W substituting for Sn in pyrite-type SnO2 (space group Pa-3) (1 in 8) was studied in vdW-DF2, where its substitutional energy equals -1.4 eV.